* In4Cu2AsPSe4 [C222]: PET-OMAD-S (machine-learned potential) formation energy -0.33 eV atom⁻¹
* WNb3S6 [R3]: HSE06 (remark: doubtful: it includes the strain energy of another functional's geometry) formation energy -0.90 eV atom⁻¹
* AuCuRb2C4 [P4/mmm]: r2SCAN calculated direct gap Eg,dir 2.171 eV
* silica [Cc], (001) biaxial strain, ε = -0.75%: Tersoff (force field) E(ε) − E(0) 0.773 meV per atom, avg. in-plane stress (+ = tension) -1.049 GPa
* CdSiCl6 [R-3]: mBEEF calculated bandgap 2.87 eV
* Ge4Sn2Te3Se3 [C2/m]: PBEsol formation energy -0.21 eV atom⁻¹
* SnI3Br [Pmn2_1]: r2SCAN+D3(BJ) (remark: doubtful) electron effective mass 1.70 mₑ
* SrCs2F4 [I4/mmm]: PBEsol formation energy -3.21 eV atom⁻¹
* Cr2Se2ClI [Pmm2]: HSE12s largest atomic spin magnetic moment 3.191 μB
* PtRh2Mg6 [P-3m1]: MS0 volume per atom 16.6 Å³ per atom
* Zr3Se5Te [R3], -3% biaxial strain in the (0001) plane: rev-vdW-DF2 electronic DOS in a window of about ±0.2 eV centered on the Fermi energy 0.193 states/eV per atom, E(ε) − E(0) 17.29 meV per atom, avg. in-plane stress (+ = tension) -3.595 GPa
* Hf3SSeTe4 [P3m1], (0001) biaxial strain, ε = -0.8%: rev-vdW-DF2 electronic DOS in a window of about ±0.2 eV centered on the Fermi energy 0.264 states/eV per atom, E(ε) − E(0) 1.055 meV per atom, avg. in-plane stress (+ = tension) -0.767 GPa
* Mn5S6 [P-31c]: PBEsol (remark: not the ground state) calculated bandgap 0.00 eV
* PtZrSb [Pnma]: r2SCAN (remark: doubtful: it relaxed to a cell whose proportions differ from the given one's by over 8%) min. optical phonon freq. at Γ (imag. as negative) 44.49 1/cm
* SnIrCoMg [F-43m], lattice fixed to that of MgRuIrSn: PBEsol elastic modulus C12 127.8 GPa, elastic modulus C44 88.05 GPa, largest atomic spin magnetic moment 0.440 μB, Poisson's ratio (Voigt–Reuss–Hill average) 0.361, longitudinal acoustic velocity (polycrystalline average) 4.249 km s⁻¹, shear sound speed (polycrystalline) 1.982 km s⁻¹
* Co2La [Fd-3m], FM: OFR2 (remark: doubtful) spin polarization P close to the Fermi level -30.21 %